First-principles data

| compound | space group | case | functional | remark | result |
|---|---|---|---|---|---|
| NbWCo4 | P-3m1 | - | r2SCAN+rVV10 | - | density of states within about 0.4 eV of the Fermi level 1.414 states/eV per atom |
| Fe4Co2Pt5Ni5 | Amm2 | neutral Co-on-Pt antisite (next to 4 Fe, 4 Ni and 4 Pt), 32-atom cell | r2SCAN+rVV10 | - | density of states within about 0.4 eV of the Fermi level 0.545 states/eV per atom; spin polarisation near the Fermi level -41.98 %; net spin moment of the cell 44.92 μB; largest spin moment on one atom 3.310 μB |
| L12 Ni₃Ge | - | Re on the Ni site, 1 in every 24 substituted | DFT-r2SCAN | - | density of states within about 0.4 eV of the Fermi level 0.731 states/eV per atom |
| MoCo3 | I4/mmm | Fe substituting for Co (site 1 of 2), 16.7% Fe | PBEsol+SOC | - | density of states within about 0.4 eV of the Fermi level 1.101 states/eV per atom; net spin moment of the cell 4.408 μB; largest spin moment on one atom 2.063 μB; largest orbital moment on one atom, in size 0.058 μB |
| Hf2In4Ga | P4/mbm | neutral Ga interstitial, 28-atom cell | DFT (LDA) | - | density of states within about 0.4 eV of the Fermi level 0.432 states/eV per atom |
| U₂Co₂In | No. 127 | Zr on the U site, 1 in every 12 substituted | DFT-HSE06 | - | density of states within about 0.4 eV of the Fermi level 0.744 states/eV per atom |
| Ba₃NbCr₂O₉ | No. 164 | - | AM05 | - | density of states within about 0.4 eV of the Fermi level 0.366 states/eV per atom; largest spin moment on one atom 2.092 μB |
| SrNi₂Ge | No. 194 | Pd on the Ni site, 1 in every 16 substituted | DFT-PBEsol | - | density of states within about 0.4 eV of the Fermi level 0.606 states/eV per atom |
| Sc₆PtSe₂ | No. 189 | - | MS0 | - | density of states within about 0.4 eV of the Fermi level 0.964 states/eV per atom |
| TiPdGe | P31m | Pt substituting for Ti, 1 in 9 | r2SCAN+rVV10 | - | density of states within about 0.4 eV of the Fermi level 0.642 states/eV per atom |
| Ca₆YSe₈ | No. 225 | neutral H interstitial, cell size N_atoms = 30 | DFT-HSE06 | - | density of states within about 0.4 eV of the Fermi level 0.260 states/eV per atom |
| Ca₂MgCu₃Sn₄ | No. 21 | - | DFT-HSE06 | - | density of states within about 0.4 eV of the Fermi level 0.317 states/eV per atom |
| RuRhNiAl₃ | No. 99 | Cd on the Al site (next to 6 Al, 4 Ni and 4 Ru), 1 in every 12 substituted | vdW-DF3-opt2 | - | density of states within about 0.4 eV of the Fermi level 0.360 states/eV per atom |
| ZrNbCu₂Si₄ | No. 99 | neutral Si-on-Cu antisite defect, cell size N_atoms = 32 | DFT-HSE06 | - | density of states within about 0.4 eV of the Fermi level 0.206 states/eV per atom |
| Ti₃TaS₂Te₅Se | No. 6 | - | rVV10 | - | density of states within about 0.4 eV of the Fermi level 0.561 states/eV per atom |
| ordered Ge₀.₅Si₆.₅C | No. 8 | - | SG4 | - | density of states within about 0.4 eV of the Fermi level 0.129 states/eV per atom |
| Zr₄SiC₂ | No. 63 | Cl on the C site, 1 in every 8 substituted | DFT-HSE06 | - | density of states within about 0.4 eV of the Fermi level 0.333 states/eV per atom |
| TiPt5P | P4/mmm | Hf substituting for Ti, 1 in 4 | SCAN+rVV10 | - | density of states within about 0.4 eV of the Fermi level 0.506 states/eV per atom |
| CaMg2La | Fm-3m | - | r2SCAN+SOC | - | density of states within about 0.4 eV of the Fermi level 0.828 states/eV per atom |
| Ta₂W₂S₃Se₅ | No. 156 | neutral S vacancy (site 2 of 3), cell size N_atoms = 36 | DFT-r2SCAN | - | density of states within about 0.4 eV of the Fermi level 0.352 states/eV per atom |
| TiAu4 | I4/m | Al substituting for Au, 4.17% Al | BEEF-vdW | doubtful: the average over energy may be far from the value at the Fermi level itself, and can even change the other way | density of states within about 0.4 eV of the Fermi level 0.778 states/eV per atom |
| Si₆GeSn₅ | No. 8 | neutral Si vacancy (site 4 of 6), cell size N_atoms = 36 | vdW-DF3-opt1 | - | density of states within about 0.4 eV of the Fermi level 0.217 states/eV per atom |
| CaPd2Ga3 | P6/mmm | neutral Pd vacancy, 36-atom cell | DFT-HSE06 | - | density of states within about 0.4 eV of the Fermi level 0.354 states/eV per atom |
| Zr2Ir2GaAl | Amm2 | - | DFT-PBEsol | doubtful: it relaxed to a cell whose proportions differ from the given one's by over 8% | density of states within about 0.4 eV of the Fermi level 0.627 states/eV per atom |